r²SCAN gives ScTaAl2 (P4/mmm) a volume of 18 Å³ per atom.
a learned potential, on slabs that it relaxed and DFT didn't gives Ca$_{4}$Al$_{6}$O$_{13}$ (I$\bar{4}$3m, no. 217) a mean surface energy of the equilibrium shape, from slabs that a learned potential relaxed and DFT didn't of 1.56 J/m², a share of the equilibrium shape on its main form of face, from slabs that a learned potential relaxed and DFT didn't of 50 %, a flatness of the equilibrium shape, from slabs that a learned potential relaxed and DFT didn't of 1, an elongation of the equilibrium shape, from slabs that a learned potential relaxed and DFT didn't of 1 and a sphericity of the equilibrium shape, from slabs that a learned potential relaxed and DFT didn't of 0.98.